DFT results

[r2SCAN+rVV10] hydroxylated monoclinic ZrO2(-111), with 4.5 bridging OH per nm², surface O atom (bonded to Zr, and to S of the adsorbate; accepting an H bond from Cl; 0.4 Å above the adsorbate-free surface's top heavy atom) beside reacted SOCl2 (split into OS (on O and Zr), HCl (with H from the slab, on Zr) and Cl (on Zr)), coverage 0.75 per nm² (remark: other products may be lower): bond length O-Zr = 2.24 Å, bond length O-S (to the adsorbate) = 1.56 Å, hydrogen-bond length from H to its acceptor (accepted from Cl) = 1.54 Å